Computed values

With DFT (r2SCAN), we obtain for Cᵢ (q = 0) in Nb₂MoN₃ (Cmcm) (36-atom cell, from the pure elements) a defect formation energy of 4.46 eV.
Calculations on V(F) (q = 0) in RbAgF₃ (Pm-3m) (35-atom cell, from the pure elements) with PET-MAD-S 1.6 (machine-learned potential) yield a defect formation energy of 2.32 eV.
With SevenNet-0+D3(BJ) (machine-learned potential), we obtain for V(Cd) (q = 0) in ordered Cd₀.₅Zn₀.₅SnO₃ (R3) (40-atom cell, from the pure elements) a defect formation energy of 4.81 eV.
With AM05, we obtain for V(Mo) (q = 0) in MoP (P3m1) (under +1.2% of biaxial strain in the (0001) plane, 36-atom cell, P-rich) (remark: doubtful: it includes the strain energy of another functional's geometry) a defect formation energy of 1.10 eV.
With MACE-MPA-0 (machine-learned potential), we obtain for V(Cu) (q = 0) in α-CuAlCl₄ (24-atom cell, from the pure elements) a defect formation energy of -0.07 eV.
Calculations on Oᵢ (q = 0) in B1 MgSe (32-atom cell, Se-rich) with DFT (PBEsol) yield a defect formation energy of -1.15 eV.
With rev-vdW-DF2, we obtain for V(Ta) (q = 0) in CrTaSe₄ (P-6m2) (24-atom cell, from the pure elements) (remark: doubtful) a defect formation energy of 3.58 eV.
With PET-OMat-S (machine-learned potential), we obtain for a neutral Al interstitial in Al4Sb3P (P-43m) (32-atom cell, from the pure elements) a defect formation energy of 1.79 eV.
With DFT-LDA, we obtain for a neutral P-on-In antisite (next to 4 P) in In2PSb (P-4m2) (32-atom cell, from the pure elements) a defect formation energy of 2.01 eV.
With DFT (PBEsol), we obtain for V(Sc) (q = 0) in SrSc₂ZrO₆ (Pmc2₁) (40-atom cell, from the pure elements) a defect formation energy of 12.96 eV.
Calculations on v(V) (q = 0) (next to 1 F and 5 O) in V₆O₇F₅ (Amm2) (36-atom cell, from the pure elements) with DFT (PBEsol) yield a defect formation energy of 2.83 eV.
Calculations on V(Ta) (q = 0) in gamma′-TaCo₃ (32-atom cell, Co-rich) with DFT (r2SCAN) yield a defect formation energy of 1.99 eV.
With PET-OMat-S (machine-learned potential), we obtain for V(C) (q = 0) (site 2 of 2) in Nb₄C₃ (R-3m) (28-atom cell, Nb-rich) a defect formation energy of -0.63 eV.
With DFT-LDA, we obtain for a neutral Li interstitial in ZnAl2O4 spinel (Fd-3m) (28-atom cell, from the pure elements) a defect formation energy of 2.79 eV.
With DFT (PBEsol), we obtain for V(Cd) (q = 0) in chalcopyrite CdSnAs₂ (32-atom cell, from the pure elements) a defect formation energy of 2.04 eV.
With DFT (PBE), we obtain for V(N) (q = 0) (next to 3 Hf and 3 Nb) in Hf₂Zr₂NbN₅ (R3m) (40-atom cell, from the pure elements) (remark: doubtful) a defect formation energy of 2.07 eV.
With PBE+D3(BJ), we obtain for V(Se) (q = 0) in HfReS₂Se₂ (P-6m2) (24-atom cell, from the pure elements) a defect formation energy of 2.63 eV.
With DFT (PBE), we obtain for V(N) (q = 0) (next to 1 Ge and 2 Si) in ordered Ge₀.₅Si₂.₅N₄ (I-4) (28-atom cell, from the pure elements) a defect formation energy of 3.96 eV.
Calculations on Hᵢ (q = 0) in 2H graphite (C) (48-atom cell, from the pure elements) with TPSS (remark: doubtful: it includes the strain energy of another functional's geometry) yield a defect formation energy of 1.64 eV.
Calculations on a neutral P-on-N antisite in Mg3NP (Pnma) (40-atom cell, from the pure elements) with PET-OMat-S (machine-learned potential) yield a defect formation energy of 2.61 eV.
With MACE-MPA-0 (machine-learned potential), we obtain for a neutral P interstitial in In3GaP2As2 (Pm) (32-atom cell, from the pure elements) a defect formation energy of 1.22 eV.
With DFT (PBE), we obtain for a neutral La-on-Al antisite in Li2LaAl (Fm-3m) (32-atom cell, from the pure elements) a defect formation energy of 2.44 eV.
Calculations on a neutral Hf vacancy in HfZrO4 (Cmmm) (24-atom cell, from the pure elements) with DFT (PBEsol) yield a defect formation energy of 15.39 eV.
Calculations on V(Zn) (q = 0) (next to 4 S) in ordered Cd₀.₂₅Zn₀.₇₅S₀.₇₅Se₀.₂₅ (P3m1) (under +3% of biaxial strain in the (0001) plane (on the ordered crystal's own axes), 32-atom cell, from the pure elements) with PET-MAD-S 1.6 (machine-learned potential) yield a defect formation energy of 4.41 eV.
Calculations on V(Rb) (q = 0) in RbF (P6₃/mmc) (32-atom cell, F-rich) with DFT (PBE) yield a defect formation energy of 0.18 eV.
Calculations on a neutral Ge interstitial in TiPtGe (I-4m2) (under +0.8% of biaxial strain in the (001) plane (on the ordered crystal's own axes), 24-atom cell, from the pure elements) with DFT (PBE) (remark: doubtful: it includes the strain energy of another functional's geometry) yield a defect formation energy of 2.84 eV.
Calculations on Hᵢ (q = 0) in K₆Si₂O₇ (P2₁/c) (30-atom cell, from the pure elements) with DFT (r2SCAN) yield a defect formation energy of 2.22 eV.
With DFT (PBEsol), we obtain for V(B) (q = 0) (site 1 of 2) in Li₄Pt₃Pd₃B₂ (P2₁) (24-atom cell, from the pure elements) a defect formation energy of 1.13 eV.
Calculations on Irᵢ (q = 0) in fcc Ir (Fm-3m) (27-atom cell, from the pure elements) with DFT (PBEsol) yield a defect formation energy of 11.82 eV.
With DFT (PBEsol), we obtain for Sn(Ge) (q = 0) (site 5 of 5) in ordered Sn₀.₁₂₅Ge₀.₈₇₅ (Amm2) (32-atom cell, Sn-rich) a defect formation energy of 0.02 eV.
With MACE-MPA-0 (machine-learned potential), we obtain for a neutral Mg-on-Zn antisite in MgZnO2 (C2/m) (32-atom cell, from the pure elements) a defect formation energy of -2.79 eV.
Calculations on V(N) (q = 0) (site 1 of 6) in InGa₅N₆ (P3m1) (36-atom cell, from the pure elements) with DFT (r2SCAN) yield a defect formation energy of 3.53 eV.